DFT results

Within r²SCAN+rVV10, a single F atom on clean rutile-phase GeO2(110) (coverage of 0.93 nm⁻²) (remark: a self-trapped state could be lower; the gap nearly closes, so it's sensitive to the cell and method) is found to have a min. d(F–Ge), adsorbate F to surface Ge of 1.73 angstrom. Within r²SCAN+rVV10, atomic F adsorbed on bare Ge(111), with adatoms and rest atoms (2×2) (coverage of 0.60 nm⁻²) (remark: the gap nearly closes, so it's sensitive to the cell and method) is found to have a min. d(F–Ge), adsorbate F to surface Ge of 1.77 angstrom.